Simulation summary

compound	case	theory	remark	result
N_O near the a-Al₂O₃/a-InGaZn₄O₇ interface	0.0 Å into the amorphous Al2O3 from interface 1, at a site bonded to 2 Al + 2 Zn	TASK	one site in one model; the glass itself may hold the carrier; includes a wider rearrangement of the stack; not converged with the cell's size; the same calculation in HSE06 missed its lab check	E(+2/+1) − EV, with EV of amorphous InGaZn₄O₇ 0.61 eV
In_i point defect near the interface of a-HfO₂ on a-InGaZn₄O₇	6.0 Å into the amorphous HfO2 from interface 1, bonded to 6 O at charge +3, bonded to 1 Hf + 3 O at charge +1	HSE06	one site in one model; one charge is only metastable; not converged with the cell's size; this method missed its lab check	E(+3/+2) − EV, with EV of amorphous InGaZn₄O₇ 3.99 eV; conduction band minimum of amorphous InGaZn₄O₇ minus the (+3/+2) charge transition level -1.52 eV; E(+3/+2) − EV, with EV of amorphous HfO₂ 3.87 eV; conduction band minimum of amorphous HfO₂ minus the (+3/+2) charge transition level 1.69 eV; E(+2/+1) − EV, with EV of amorphous InGaZn₄O₇ 3.35 eV; conduction band minimum of amorphous InGaZn₄O₇ minus the (+2/+1) charge transition level -0.87 eV